Computed values

According to r²SCANh, Cr5Ge3 (I4/mcm) has a ΔHf of -0.04 eV per atom.